Formula & Space group & System & Functional & Remark & Workfunction [eV] & lab value \\
\hline
intermetallic Mo$_{2}$Ru$_{5}$ & R$\bar{3}$m, rhombohedral & (11$\bar{2}$0) surface plane, 4.0 Å film & LDA & - & 4.19 & - \\
Co & P6/mmm, hexagonal & (0001) surface plane, 3.2 Å film & PBEsol & - & 4.16 & Co (P63/mmc): work function = 5.2 eV (single crystal, (0001) face, angle-resolved photoemission) \\
Ga$_{2}$BP$_{3}$ & P3m1, trigonal & (11$\bar{2}$0) surface plane, 5.4 Å film & TM & - & 5.20 & - \\
intermetallic La$_{3}$IrNi$_{2}$Sn$_{3}$ & P$\bar{6}$2m, hexagonal & (10$\bar{1}$0) surface plane, 12.8 Å film & r²SCAN+rVV10 & - & 2.74 & - \\
hafnium zirconium nitride HfZr$_{3}$N$_{2}$ & Amm2, orthorhombic & (010) surface plane, 3.8 Å film & r²SCAN+SOC & - & 3.50 & - \\
intermetallic TiTaMo$_{3}$ & Fmm2, orthorhombic & (100) surface plane, 9.5 Å film & PBEsol & - & 3.92 & - \\
intermetallic V$_{3}$Ni$_{2}$ & I4/mmm, tetragonal & (110) surface plane, 7.0 Å film & BLYP & - & 3.50 & - \\
intermetallic Ni$_{3}$In & P6$_{3}$/mmc, hexagonal & (0001) surface plane, 6.2 Å film & HSE06 & - & 4.47 & - \\
iron cobalt germanide Fe$_{2}$Co$_{3}$Ge & P$\bar{3}$m1, trigonal & (10$\bar{1}$0) surface plane, 13.8 Å film & PBEsol & - & 4.39 & - \\
intermetallic Ca$_{2}$Pd$_{2}$Cu & Fdd2, orthorhombic & (100) surface plane, 9.6 Å film & HSE06 & - & 3.22 & - \\
Ta4WMo5 & P4/mmm & (110) surface, 4.5 Å film & HSE06 & - & 4.57 & - \\
erbium osmium silicide ErOs$_{2}$Si$_{2}$ & I4/mmm, tetragonal & (100) surface plane, 4.1 Å film & SCAN+rVV10 & doubtful & 4.61 & - \\